We ran PBEsol on Ba2ZnN2 [Immm] (biaxially strained by -1% in the (100) plane) and found that its lattice parameter a is 4.082 angstrom, its b lattice parameter is 4.171 angstrom and its unit cell dimension c is 12.69 angstrom. We ran PBEsol on a neutral Sb vacancy (site 2 of 2) in Ga3AlAs2Sb2 [P3m1] (32-atom cell, from the pure elements) (remark: doubtful: it includes the strain energy of another functional's geometry) and found that its ΔEf is 1.82 eV. We ran PET-OMAD-S (machine-learned potential) on a neutral Te vacancy (V_Te) in a sheet of hafnium(IV) telluride (HfTe2) (36-atom supercell, Te-rich conditions) and found that its ΔEf is 2.37 eV. When a sheet of WMoS2Se2 [Pm] (1 layer) is calculated with optB88-vdW, the E_vac − E_VBM is 5.67 eV. We ran vdW-DF-cx on the tetragonal hafnium dioxide(100) surface (film thickness 5.3 Å) (remark: doubtful: it includes the strain energy of another functional's geometry) and found that its specific surface energy is 2.16 J/m2. When YInAlGaO6 [R3] is calculated with PBEsol, the density ρ is 6.159 g/cm^3, the mean nearest-neighbour (NN) spacing is 1.968 angstrom, the lattice parameter a is 5.278 angstrom, the unit cell dimension c is 13.29 angstrom, the mean bond length at the In site for 6-fold coordination is 2.212 angstrom and the mean bond length at the Y site for 6-fold coordination is 2.303 angstrom. When the Sr2TiSnO6(100) surface [I4/m] (film thickness 11.2 Å) is calculated with PBEsol, the E_vac − E_VBM is 6.32 eV. When a two-dimensional crystal of YCI is calculated with PBE, the lattice parameter a is 3.906 angstrom, the b lattice parameter is 7.327 angstrom and the vertical distance between the top and bottom atoms is 6.945 angstrom.